{"compound": "Ga2Al5P4As3", "space_group": "R3m", "system": "Si substituting for P (site 3 of 4), 1 in 16", "method": "r2SCAN+rVV10", "remark": "doubtful: the moment doesn't fit the electron count, so bands are partly filled on this k-mesh", "total magnetic moment per cell [Bohr magnetons]": 0.556, "largest atomic spin magnetic moment [Bohr magnetons]": 0.122}
{"compound": "Mn3N2", "space_group": "R-3c", "method": "AM05", "remark": "doubtful: it includes the strain energy of another functional's geometry", "heat of formation [eV/atom]": -0.32, "experiment": "Mn3N2 (η, I4/mmm): formation enthalpy = -191.6 kJ/mol (298 K)"}
{"compound": "AlCl₃", "system": "tin at the aluminum position in a sheet, 1 in every 8 substituted", "method": "DFT (PBEsol)", "electron affinity (EA) [eV]": 5.55}
{"compound": "RbBrF₆", "space_group": "R3̄m", "system": "(112̄0) face, 7.8 Å thin film", "method": "DFT-LDA", "calculated Eg^dir [eV]": 4.169}
{"compound": "Ge₄SiC", "space_group": "I4̄m2", "system": "antimony at the germanium position (next to 2 C and 2 Ge), 1 in every 20 substituted", "method": "DFT-LDA", "DOS near EF (about ±0.4 eV) [states/eV per atom]": 0.138}
{"compound": "Sc₂Mn₂O₇", "space_group": "Fd3̄m", "system": "rhenium at the manganese position, 1 in every 8 substituted", "method": "GAM", "total magnetic moment per cell [Bohr magnetons]": 24, "largest atomic spin magnetic moment [Bohr magnetons]": 3.151}
{"compound": "CsRh2As2", "space_group": "I4/mmm", "system": "(100) surface, 8.0 Å film", "method": "DFT (PBEsol)", "DOS near EF (about ±0.2 eV) [states/eV per atom]": 0.759}
{"compound": "Co2Pd2Ni5", "space_group": "C2/m", "system": "(100) surface, 20.5 Å film", "method": "r2SCAN meta-GGA", "DOS near EF (about ±0.2 eV) [states/eV per atom]": 0.919, "degree of spin polarisation around EF [%]": -68.79, "largest atomic spin magnetic moment [Bohr magnetons]": 2.208}
{"compound": "MgPt₆Bi", "space_group": "P4/mmm", "system": "silver at the platinum position (next to 4 Mg and 8 Pt), 1 in every 24 substituted", "method": "DFT (PBEsol)", "DOS near EF (about ±0.4 eV) [states/eV per atom]": 0.475}
{"compound": "FePt2Zn", "space_group": "P4/mmm", "method": "SevenNet-0 (machine-learned potential)", "remark": "without LO-TO splitting", "highest Γ-point phonon frequency [cm^-1]": 220}
{"compound": "K4Ag3AuC8", "space_group": "Fmmm", "method": "rMS-RPBEl", "remark": "doubtful: it includes the strain energy of another functional's geometry", "heat of formation [eV/atom]": 0.27}
{"compound": "TaNbW₄", "space_group": "P3̄m1", "method": "HSE06 hybrid DFT", "DOS near EF (about ±0.2 eV) [states/eV per atom]": 0.392}
{"compound": "RbAuSe", "space_group": "Cmcm", "system": "(100) surface, 6.8 Å film", "method": "DFT-LDA", "IP [eV]": 4.43}
{"compound": "Mg₂PdAu₆", "space_group": "C2/m", "method": "PET-OMat-S (machine-learned potential)", "volume [Å3/atom]": 17.4}
{"compound": "Sc₂Ni₂O₇", "space_group": "Fd3̄m", "system": "palladium at the nickel position, 1 in every 8 substituted", "method": "r2SCAN+rVV10", "calculated widest gap in the density of states around EF [eV]": 1.016, "calculated occupied-unoccupied gap [eV]": 1.016}
{"compound": "Hf₂TaNi", "space_group": "P4/mmm", "method": "r2SCAN+rVV10", "DOS near EF (about ±0.2 eV) [states/eV per atom]": 0.697, "mean carrier speed at the Fermi energy [10⁵ m/s]": 3.189}
{"compound": "TiVAs", "space_group": "P4/nmm", "method": "r2SCAN meta-GGA", "a-axis length [angstrom]": 3.583, "lattice parameter c [angstrom]": 6.900, "theoretical density [g/cm^3]": 6.515, "mean nearest-neighbour (NN) spacing [angstrom]": 2.564, "shortest interatomic distance [angstrom]": 2.533}
{"compound": "W₂B", "space_group": "I4/mcm", "system": "aluminum at the tungsten position, 1 in every 16 substituted", "method": "PET-OMAD-S (machine-learned potential)", "substitutional energy [eV]": 0.56}
{"compound": "Zr₂O", "space_group": "Pnnm", "system": "(001) face, 9.6 Å thin film", "method": "r2SCAN+D3(BJ)-ATM", "DOS near EF (about ±0.2 eV) [states/eV per atom]": 0.730}
{"compound": "Lu2Si2O7", "space_group": "C2/m", "system": "H substituting for O (site 3 of 3), 1 in 28", "method": "HSE06 hybrid DFT", "substitutional energy [eV]": 6.90}
{"compound": "V₄Pd", "space_group": "Fmmm", "system": "(100) face, 9.2 Å thin film", "method": "HSE06 hybrid DFT", "calculated VBM–CBM gap [eV]": 0.00}
{"compound": "Au₄Ag₃Al", "space_group": "P4/mmm", "system": "(110) face, 6.3 Å thin film", "method": "optB88-vdW", "remark": "doubtful: it includes the strain energy of another functional's geometry", "surface energy [J m-2]": 1.03}
{"compound": "Sc₄TiAs₅", "system": "(100)-cut slab, approx. thickness: 8 Å, orientation: {310} (parent cubic basis), substitution: Mg for outermost Sc", "method": "DFT (PBEsol)", "work function φ [eV]": 4.69}
{"compound": "Fe3Ga2", "space_group": "R-3m", "method": "DFT (PBEsol)", "bulk modulus K [GPa]": 164}
{"compound": "GeSb4S7", "space_group": "P-3m1", "system": "neutral S vacancy (site 3 of 4), 36-atom cell, from the pure elements", "method": "r2SCAN+rVV10", "remark": "doubtful: it includes the strain energy of another functional's geometry", "E_f [eV]": 1.43}
{"compound": "half-Heusler TmPtSb", "method": "HSE12s", "magnetic moment [μB per atom]": 0.66}
{"compound": "RhPdAs", "system": "(100)-cut slab, around 8 Å in thickness, indices relative to the ordered structure's axes, outermost Rh exchanged for Co", "method": "PBEsol+DMFT", "largest persistent d-electron local moment in the paramagnet [Bohr magnetons]": 0.584, "maximum instantaneous local moment of a d shell [Bohr magnetons]": 1.516, "mass enhancement m*/m": 1.596}
{"compound": "Y₃FeAl₃Sn₂", "space_group": "P6̄2m", "system": "(101̄0) face, 6.2 Å thin film", "method": "DFT (PBEsol)", "work function φ [eV]": 3.77}
{"compound": "SrTcO₃", "space_group": "C2/m", "system": "(110) face, 10.4 Å thin film", "method": "r2SCAN+D3(BJ)-ATM", "electron affinity (EA) [eV]": 3.01}
{"compound": "Cd₅S₃Te₂", "space_group": "Cm", "system": "phosphorus at the sulfur position (site 2 of 3), 1 in every 9 substituted", "method": "HSE06 hybrid DFT", "remark": "doubtful: the k-mesh, or the interpolation on it, may be too coarse", "total magnetic moment per cell [Bohr magnetons]": 0.000}
{"compound": "CaRhBi₂", "space_group": "P4/nmm", "method": "MACE-MPA-0 (machine-learned potential)", "wavenumber of the lowest-lying optical phonon at the Brillouin zone centre (negative if imaginary) [cm^-1]": 26.09}
{"compound": "Hf₂Ni₃CuAl₂", "space_group": "P3m1", "system": "(112̄0) face, 10.2 Å thin film", "method": "DFT-LDA", "calculated VBM–CBM gap [eV]": 0.00}